{"formula": "(NH2 + H)/Si(100)-(2×1) (one pair per dimer, all NH2 on one side of the row)", "case": "Cl atom (bonded to 3 F, and to N of the surface) of intact adsorbed ClF3, coverage = 0.85/nm2", "xc": "r2SCAN+rVV10", "remark": "at best metastable, as a reacted form is lower", "smallest bond length d(Cl–F) [Å]": 1.79, "d_max(Cl–F) [Å]": 1.83, "chlorine–nitrogen bond distance to the surface [Å]": 2.05, "height h above the top non-H atom of the adsorbate-free slab [Å]": 0.8}